Calculated properties

formula	method	remark	rate per path of descending the step by exchange (25 °C) [s⁻¹]	rate per path of descending the step by exchange (100 °C) [s⁻¹]	rate per path of descending the step by exchange (250 °C) [s⁻¹]	rate per path of descending the step by exchange (400 °C) [s⁻¹]
single adatom of Pt at a step of type A (square microfacet) on Au(111)	transition-state theory on r²SCAN+rVV10	this method missed its lab check on barriers; the prefactor is assumed, and may be tenfold off; only a scale, as the barrier is under 3 kT	7.9e+11	9.1e+11	1.1e+12	1.2e+12
single Co adatom at a densely packed step edge of Pt(100)	transition-state theory on PBEsol with r²SCAN+rVV10's prefactor	the same calculation in r2SCAN+rVV10 missed its lab check on barriers; the prefactor is assumed, and may be tenfold off	0.029	21	38000	2.4e+06